DFT results

formula & space group & functional & plasma energy of the free electrons [eV] \\
\hline
CuAl4 & P4/nmm, tetragonal & r2SCAN, from the optical spectrum & 6.51 \\
Au3Ga & Cmce & r2SCAN, from the optical spectrum & 6.29 \\
Cs2Ba3O & Pmmn, orthorhombic & r2SCAN, from the optical spectrum & 2.04 \\
Cs2NaCu5Se6 & P-4m2, tetragonal & r2SCAN, from the optical spectrum & 2.13 \\
YSc6Se8 & Immm, orthorhombic & r2SCAN, from the optical spectrum & 4.09 \\
LuTiN2 & P4/nmm & r2SCAN+rVV10, from the optical spectrum & 3.95 \\
Li7MgCu4Ge3Si & P-43m & r2SCAN+rVV10, from the optical spectrum & 6.06 \\
Ti5Ge3 & P63/mcm, hexagonal & r2SCAN, from the optical spectrum & 2.40 \\